When a Zn atom (bonded to 4 O; 3.38 Å from the defect) at interstitial H (charge -1; as H on metal; nearest metals Zn at 1.6 Å, Zn at 1.8 Å, Ga at 3.0 Å, Zn at 3.4 Å and Zn at 3.4 Å) in amorphous InGaZnO4 cooled from the melt at 3 K/ps is calculated with LAK on r2SCAN geometries (remark: such values missed their lab check; a learned potential made the glass; usually not the lowest form at this charge; includes a lasting rearrangement of the glass), the ⁶⁷Zn quadrupolar coupling constant C_Q is 29.2 MHz.